Within r2SCAN, Ti2Hf2P (#164) is found to have a density of 8.379 g/cm³, a mean distance to the nearest neighbour of 2.667 Å, a lattice constant a of 3.327 Å and a mean distance from the P site to its 6 nearest neighbours of 2.551 Å.

FeAsTe (P21/c) (-3% uniaxial strain along [010]) was studied in HISS, where its computed band gap equals 1.81 eV.

Within HSE06, Ca3SnF2 (Cmcm) (+1.6% biaxial strain in the (001) plane, other dimensions held) is found to have a computed band gap of 1.49 eV.

YCaSeS (#160) (shear strain of +3.6% between the [0001] and [1-100] directions) was studied in PBEsol (remark: without LO-TO splitting), where its top optical phonon equals 301 cm-1.

ordered Sr0.5Ba0.5O2 (#5) (lattice fixed to that of SrCaO4) was studied in HSE06+BSE, where its binding energy of the lowest direct exciton equals 1.016 eV and its refractive index at 589 nm with excitons equals 1.926.

Within TASK, PtYLiSi (#216) is found to have a mean electron mass of 0.48 m_e.

Within HSE06, Zr3Ta3SiAs2 (P-62m) is found to have a density of states within about 0.2 eV of the Fermi level of 0.850 states/eV per atom.

Cu2CaSi (#194) was studied in HSE06, where its density of states within about 0.2 eV of the Fermi level equals 0.245 states/eV per atom, its shear modulus (Hill average) equals 38.92 GPa, its Young's modulus (Hill average) equals 97.91 GPa, its elastic constant C11 equals 181.8 GPa, its elastic constant C12 equals 59.90 GPa and its elastic constant C13 equals 12.66 GPa.

Within PBEsol, ordered GaP0.4Sb0.6 (#119) is found to have a shear modulus (Hill average) of 36.29 GPa, a Young's modulus (Hill average) of 90.99 GPa, an elastic constant C11 of 115.5 GPa, an elastic constant C12 of 25.12 GPa, an elastic constant C13 of 43.87 GPa and an elastic constant C33 of 96.78 GPa.

ordered Cs0.5Rb0.5Li2As0.5P0.5 (#25) was studied in PBEsol (remark: doubtful), where its static permittivity equals 12.7.

Ba2Ag2SeTeF2 (P4mm) (+3% biaxial strain in the (100) plane, other dimensions held) was studied in r2SCAN, where its computed band gap equals 1.54 eV.

SnZnCu2SeS3 (#8) was studied in r2SCAN, where its mean distance from S to its 4 nearest neighbours equals 2.348 Å and its mean distance from Se to its 4 nearest neighbours equals 2.463 Å.

Within HSE06, Zr2TiO (C2/c) is found to have a computed band gap of 0.00 eV.

Ca2Pt3Ag (R-3m) was studied in PET-OMAD-S (machine-learned potential), where its elastic constant C44 equals 41.29 GPa, its Poisson's ratio (Hill average) equals 0.312, its longitudinal speed of sound in a polycrystal equals 4.117 km/s, its transverse speed of sound in a polycrystal equals 2.154 km/s and its elastic Debye temperature equals 269.8 K.

Within PBEsol, AuRbH2 (#166) is found to have a hole mass (harmonic mean over directions) of 0.867 m_e, a shear modulus (Hill average) of 2.78 GPa, a Young's modulus (Hill average) of 7.68 GPa, an elastic constant C11 of 15.26 GPa and an elastic constant C12 of 8.75 GPa.

BaAs2 (#15) was studied in HSE06, where its shear modulus (Hill average) equals 6.73 GPa, its Young's modulus (Hill average) equals 19.12 GPa, its Poisson's ratio (Hill average) equals 0.421, its longitudinal speed of sound in a polycrystal equals 2.985 km/s, its transverse speed of sound in a polycrystal equals 1.101 km/s and its elastic Debye temperature equals 121.6 K.